First-principles data

## interstitial H in amorphous In-Ga-Zn-O with an In:Ga:Zn atomic ratio of 1:3:6, model 7 (154 atoms/cell)
HISS + transition-state theory with r2SCAN prefactors results
remark: a learned potential made the glass; the activation energy is too high, to judge by measurements
base-10 logarithm of the defect diffusivity in cm²/s at 100 °C, Fermi energy at the conduction band edge, with trapping at charge -1: -19.8
base-10 logarithm of the defect diffusivity in cm²/s at 200 °C, Fermi energy at the conduction band edge, with trapping at charge -1: -15.9
base-10 logarithm of the defect diffusivity in cm²/s at 300 °C, Fermi energy at the conduction band edge, with trapping at charge -1: -13.3
base-10 logarithm of the defect diffusivity in cm²/s at 400 °C, Fermi energy at the conduction band edge, with trapping at charge -1: -11.5